First-principles data

According to ωB97M-V//ωB97X-D3(BJ), gaseous MoCp(OH)2 (name: (cyclopentadienyl)dihydroxomolybdenum) (remark: a ground state's spin is unsure) has a change in the cation's energy on relaxing from the neutral's geometry of -0.34 eV and a change in the anion's energy on relaxing from the neutral's geometry of -0.67 eV. According to r2SCAN ΔSCF on r2SCAN+rVV10 geometries, a Hf atom (in C12H14Hf; bonded to 10 C, and to O of the surface) of the adsorbed product of the step O-Hf(MeCp)2(OMe)* + H → O-Hf(MeCp)2* + MeOH (earlier: Hf(MeCp)2Me(OMe) binds at O-H and loses Me as CH4) on α-cristobalite SiO2(101) with 4.9 single silanols per nm² (coverage 0.61 per nm²) (remark: its lab check passed, but had no case like this; its calibration, in a metal, may not carry over; the product may have lower forms; about the mean of a spin-split line; less sure for a transition metal in a compound) has a core-level Hf 4f7/2 binding energy (from the vacuum level of the adsorbate-free surface, calibrated to one measured line) of 20.75 eV. At the scalar-relativistic r2SCAN level, the isolated neutral C–Re diatomic system (head-on impact, CM-frame energies, lowest electronic state obtained) (remark: not checked against measurements) shows a distance of closest approach (at 300 eV) of 0.641 Å, a distance of closest approach (at 1000 eV) of 0.4405 Å and a distance of closest approach (at 3000 eV) of 0.2932 Å. At the LC-ωPBE-D3(BJ)/SMD//B3LYP-D4 with no outer waters level, the aqueous conversion of [TiO(C3H4O4)(H2O)4]²⁺ (distorted octahedral, singlet, ligand bound by 1 carboxyl O, protonated at carboxyl O ×2) to [Ti(C3H3O4)(OH)(H2O)3]²⁺ (octahedral, singlet, ligand bound by 2 carboxyl O, protonated at carboxyl O) (balanced by liquid water; ligand, in any protonation state: malonate) (remark: not checked against measurements) shows a standard Gibbs energy change at 25 °C of 11.4 kJ/mol. At the LDA on r2SCAN geometries level, slip by 1/2[1-10] on (111) in ZnTe in F-43m (in the shuffle set, under 2% tensile biaxial strain in the plane) (remark: not checked against measurements) shows a unstable stacking fault energy (relaxed only along the normal) of 791 mJ/m². At the r²SCAN level, zincblende ZnO with 33.3% Mg cation substitution (zero external stress, random alloy modelled by one Zn$_{32}$Mg$_{16}$O$_{48}$ SQS) (remark: not checked against measurements) shows an energy relative to the wurtzite phase of 28.8 meV per formula unit. According to GGA-PBEsol, the band of the symmetric N-H stretch of NH2 bonded to Si (4 modes per cell) at the reacting site before the step N-H* + MoO2Cl2 → N-MoO2Cl* + HCl on 2×1-reconstructed (100) face of silicon with each row consisting of identically oriented NH$_2$–Si–Si–H dimers (A$_{cell}$ = 1.2 nm²) (remark: not checked against measurements) has an infrared intensity (per cell, field normal to the surface) of 16 km/mol. At the r2SCAN+rVV10//rev-vdW-DF2 level, the reaction Ru(CO)* → Ru* + CO* on Ru(0001) precovered with 9.8 CO per nm² (lateral cell area: 1.02 nm²) (remark: the same calculation in rev-vdW-DF2 missed its lab check on clean surfaces' barriers; only an estimate, as no saddle converged) shows an energy of the transition state less that on the clean surface, both relative to the gas of 0.88 eV. According to HSE06 on r2SCAN geometries, slip by 1/2[1-10] on (111) in PbS in Fm-3m (remark: not checked against measurements; the crystal is soft or unstable, so it depends on the cell's height) has a unstable stacking fault energy (relaxed only along the normal) of 489 mJ/m². At the r2SCAN+rVV10 level, β-Si3N4(0001) with 6.0 OH and 6.0 NH per nm², after replacing 4.0 OH per nm² by F (1.50 nm² cell) (remark: from a provisional projection; the starting surface has a lower form) shows a mean ICOHP of the intact back bonds to N before the modification (surface Si bonded to 1 F of the added atoms) of -8.18 eV and a mean ICOHP of the intact back bonds to N after the modification (surface Si bonded to 1 F of the added atoms) of -8.37 eV. At the r2SCAN on HSE06 geometries level, Zn at the In position in cubic In$_2$O$_3$ (charge 0, spin 1/2, on the In site with 6 O at a mean 2.19 Å, about C2 symmetry, nucleus: In with 6 O at 2.12 to 2.42 Å, 2.42 Å from the atom with the most spin, mean of 2 alike) (remark: a lower, rearranged state exists; the isotropic part lacks core polarization) shows an isotropic ¹¹⁵In hyperfine coupling a of -138 MHz and an axial ¹¹⁵In hyperfine coupling b (A∥ = a + 2b) of 1.60 MHz. At the HSE06//r2SCAN+rVV10 level, amorphous HfO$_2$ with 7.5 HCl nm⁻² adsorbed on the clean surface (A = 1.20 nm² per surface cell) (remark: a rebuilt layer, which a real surface needn't reach; one patch of a glass that a learned potential made) shows a shift of the vacuum level from the unmodified surface (against the potential deep in the slab) of -0.29 eV.